DFT results

Q: What does dielectric-dependent range-separated hybrid r2SCAN give for Zr_W with adjacent adsorbed H in monolayer 2H-WSe2 without substrate (remark: a charge is only barely stable)?
A: The most stable charge with Fermi level in mid gap is -1 e, the highest stable charge is 1 e and the lowest stable charge is -1 e.

Q: What does r2SCAN+rVV10 give for an adatom of O on free-standing monolayer MoS2 (2H) under 4% biaxial tension?
A: The most stable charge with Fermi level in mid gap is 0.00 e.